Computed values

| Compound | Symmetry | System | Method | Near-Fermi-level density of states (DOS, window half-width ≈ 0.2 eV) [states/eV per atom] | Degree of spin polarisation around E_F [%] | Maximum site-projected spin moment [μ_B] |
|---|---|---|---|---|---|---|
| Ta3Ti2CN4 | P-6m2, no. 187 | using the Ta3V2CN4 cell parameters | HSE06 | 0.202 | 52.66 | 0.426 |